formula	space group	case	method	remark	result
monoclinic (P21/c) Hf0.5Zr0.5O2 with N on 3.12% of the anion sites and compensating vacancies on 1.56% of the O sites	-	clamped to the polar phase's (001) plane at +2% biaxial strain, in its own lowest orientation, one quasi-random Hf16Zr16O61N2 cell	LDA	not checked against measurements	tr(ε^S)/3 (static, relative) 18.3; εr,⊥ (static, clamped), long axis and twofold axis in the film's plane 20.4; ε∞ (mean) 5.20; ε_min^S (static, smallest principal value) 15.8; ε2^S (static, ε1^S ≤ ε2^S ≤ ε3^S, principal values) 18.8; largest principal static dielectric constant at fixed strain 20.4
TiO2:Ga (rutile, 2 Ga_Ti + 1 V_O in 8 f.u.)	-	lowest-energy config. found, (110) film strained to match SnO2, s.g. P1, ideal rutile axes a ≤ b	PBEsol	not checked against measurements; for one orientation of the dopants	a 4.550 Å; unit-cell dimension b 4.589 Å; unit-cell dimension c 3.212 Å; V/f.u. 33.48 Å³; maximum deviation of the cell angles from 90° 3.0 degrees
NiGe2	Cmce	r2SCAN structure, axes c < b < a	LAK + Boltzmann transport with a constant mean free path	not checked against measurements	orbital MR (B ⊥ I, Bλ = 100 T nm, three-axis average) 2.2 %; orbital MR (B ⊥ I, Bλ = 1000 T nm, three-axis average) 50 %; orbital Δρ∥/ρ0 averaged over three axes at Bℓ = 100 T·nm 0.82 %; orbital Δρ∥/ρ0 averaged over three axes at Bℓ = 1000 T·nm 14 %
amorphous 4:2:3 indium-gallium-zinc oxide	-	O atom (bonded to 2 In and 1 Ga; 3.27 Å from the defect) at interstitial H (charge -1; as a hydroxyl; nearest metals Zn at 2.4 Å, Zn at 2.6 Å, Ga at 2.7 Å, In at 2.8 Å and In at 2.8 Å)	LAK on r2SCAN geometries	such values missed their lab check; a learned potential made the glass; metals trap two of the electrons, and in HSE06 such forms are almost never as stable as charge +1	¹⁷O NMR quadrupolar coupling parameter C_Q 4.65 MHz
Rh(CH2CHCH2)3 on CH2CHCH2-precovered Rh(111) (1.9 CH2CHCH2/nm²)	-	lateral cell area: 1.57 nm²	rev-vdW-DF2	this method missed its lab check on clean surfaces	chemisorption or physisorption energy (negative if bound) -1.08 eV
Ti-doped m-Hf0.5Zr0.5O2 (P21/c), 6.25 cat% Ti	-	film constrained in plane to the (001) net of the polar phase, biaxially strained by +2%, own lowest-energy orientation, alloy modeled by one Hf15Zr15Ti2O64 SQS	r2SCAN+rVV10	-	density ρ 7.764 g cm⁻³; effective IR-active phonon frequency 341 cm^-1
interstitial H in amorphous In-Ga-Zn oxide (In:Ga:Zn = 1:3:6)	-	154-atom sample no. 5, Fermi level at the conduction band minimum, against ½H2	HISS	a learned potential made the glass; the activation energy is too high, to judge by measurements; the highest saddle's energy is only estimated	E_f + Em (lowest formation energy, long-range migration barrier), q = +1 0.79 eV
wurtzite GaN	-	V_N, q = +1	HSE06 (partly with r2SCAN force constants) + T-matrix	not checked against measurements; the defect's scattering is probably a little low; a weak resonance can come from the cell's size; a lower structure may have been missed; this charge state may not be the stable one	ν_res for phonon scattering 2.6 THz
freestanding Hf0.5Zr0.5O2 membrane with (010) faces and 6 cation layers, derived from the polar oIII polymorph (Pca2_1)	-	[001] polar axis, Hf and Zr on alternating atomic planes, pristine surfaces	r2SCAN+rVV10	the same calculation in HSE06 missed its lab check; the k-mesh can miss a band edge	ionisation energy from the bulk band edge (mean of both faces) 7.72 eV
Co(iPr-amd)2 adsorbed on Co/Si-terminated CoSi2(110)	-	iPr-amd: N,N'-diisopropylacetamidinate	detailed balance with unit sticking on optB88-vdW//rev-vdW-DF2	the same calculation in rev-vdW-DF2 missed its lab check on binding energies	log10 of the desorption rate constant in s⁻¹ at 200 °C -7.4; log10 of the desorption rate constant in s⁻¹ at 300 °C -2.1; log10 of the desorption rate constant in s⁻¹ at 400 °C 1.5
the gas-phase reaction Pb(NMe2)4 → PbH(NMe2)3 + MeN=CH2	-	-	r2SCAN-D4//PBE0-D3(BJ)	not checked against measurements	reaction enthalpy change, ΔH_rxn (298 K) 75.6 kJ mol⁻¹
amorphous 2:1:1 indium-gallium-zinc oxide	-	Zn atom (bonded to 4 O; 2.33 Å from the defect) at interstitial H (charge -1; as a hydroxyl; nearest metals Zn at 2.3 Å, In at 2.6 Å, In at 2.7 Å, In at 3.0 Å and In at 3.0 Å)	HSE06 on r2SCAN geometries	such values missed their lab check; a learned potential made the glass; it may ionize in a larger cell; metals trap two of the electrons, and in HSE06 such forms are almost never as stable as charge +1	⁶⁷Zn C_Q -13.9 MHz